Simulation summary

fluorinated monoclinic HfO$_2$($\bar{1}$11) surface (18.3 F/nm²), surface Hf atom (bonded to 4 F and 4 O; 2.3 Å below the adsorbate-free surface's top heavy atom) beside intact adsorbed iPrOH, at a coverage of 0.76/nm²
functional: r²SCAN on r²SCAN+rVV10 geometries
remark: the surface is metastable, as it has a lower form; a bond of the surface opens
ground-state Bader charge of Hf: 2.73 e
Bader charge of Hf with the core hole (hole charge included): 2.92 e